DFT results

Crystal & Symmetry & Case & Functional & Remark & Result \\
\hline
Zn on Sn's site in free-standing monolayer 1T-SnSe2 & - & - & rev-vdW-DF2 & one charge is never the lowest in HSE06 (negative U); such values missed their lab check & transition level above valence band (0/-1) 1.14 eV; transition level below conduction band (0/-1) -0.43 eV; transition level relative to the vacuum level (0/-1) -5.03 eV; transition level above valence band (-1/-2) 1.21 eV; transition level below conduction band (-1/-2) -0.50 eV; transition level relative to the vacuum level (-1/-2) -4.96 eV \\
free-standing 2H-MoS2 monolayer with In at the S site & - & - & r²SCAN+rVV10 & such values missed their lab check & transition level above valence band (+1/0) 0.51 eV; transition level below conduction band (+1/0) 1.25 eV; transition level relative to the vacuum level (+1/0) -5.65 eV; transition level above valence band (0/-1) 1.51 eV; transition level below conduction band (0/-1) 0.25 eV; transition level relative to the vacuum level (0/-1) -4.65 eV \\
interstitial O in amorphous In-Zn oxide (In:Zn = 1:2) & - & mean over sites & DFT-HSE06 & a learned potential made the glass; not checked against measurements, and a related check on crystals missed & transition level above valence band (0/-2) 1.40 eV \\
wurtzite CdSe & P63mc & interstitial N & G0W0@r²SCAN + r²SCAN+rVV10 relaxation energies & a lower state may be missing; spin-orbit coupling matters here, and is left out; a charge may not be stable; not converged with the cell's size; not checked against measurements & transition level above valence band (0/-1) 1.70 eV \\